Calculated properties

PBEsol on HSE06 geometries run on corundum (aluminum(III) oxide), vacancy-Mg pair (VAl–MgAl), defect charge -1, electron spin 1/2, point symmetry ~C1 (remark: the ground state is unsure) finished: integrated spin density summed over all Al sites = 0.00 electrons, integrated spin density summed over all Mg sites = 0.00 electrons, integrated spin density summed over all O sites = 1.00 electrons
r2SCAN on HSE06 geometries run on indium gallium zinc oxide [P2/m, No. 10], vacancy-Al pair (VZn–AlZn), row-ordered Ga/Zn, q = 0, S = 1/2, approximately C1 symmetry (remark: this charge is never the stable one) finished: integrated spin density summed over all Al sites = 0.00 electrons, integrated spin density summed over all Ga sites = -0.02 electrons, integrated spin density summed over all In sites = 0.00 electrons, integrated spin density summed over all O sites = 1.00 electrons, integrated spin density summed over all Zn sites = 0.02 electrons
PBEsol on HSE06 geometries run on diamond cubic elemental silicon [Fd-3m, No. 227], Fe-Al pair (Fe_i–Al_Si), q = 0, S = 3/2, approximate Cs symmetry finished: integrated spin density summed over all Al sites = 0.08 electrons, integrated spin density summed over all Fe sites = 2.19 electrons, integrated spin density summed over all Si sites = 0.73 electrons
DD-PBE0 on HSE06 geometries run on alpha-quartz silicon(IV) oxide [P3_221, No. 154], F-Al pair (FO–AlSi), defect charge -1, electron spin 1/2, point symmetry ~C1 (remark: this charge is never the stable one) finished: integrated spin density summed over all Al sites = 0.04 electrons, integrated spin density summed over all F sites = 0.14 electrons, integrated spin density summed over all O sites = 0.25 electrons, integrated spin density summed over all Si sites = 0.57 electrons
HSE06 run on wurtzite AlN [P63mc], As on Al's site, charge +1, spin 1/2, about Cs symmetry (remark: this charge is never the stable one) finished: integrated spin density summed over all Al sites = 0.08 electrons, integrated spin density summed over all As sites = 0.20 electrons, integrated spin density summed over all N sites = 0.72 electrons
r2SCAN on HSE06 geometries run on m-hafnium(IV) oxide, N-Al pair (NO–AlHf), S = 1/2 center of charge +3 and roughly C1 symmetry, on the O site coordinated by 3 Hf at 2.08 Å on average finished: integrated spin density summed over all Al sites = 0.01 electrons, integrated spin density summed over all Hf sites = 0.04 electrons, integrated spin density summed over all N sites = 0.55 electrons, integrated spin density summed over all O sites = 0.40 electrons
PBEsol on HSE06 geometries run on cubic diamond (carbon), substitutional Al atom (AlC), q = +1, S = 1, approx. C3v (remark: probably depends on the cell's size) finished: integrated spin density summed over all Al sites = 0.09 electrons, integrated spin density summed over all C sites = 1.91 electrons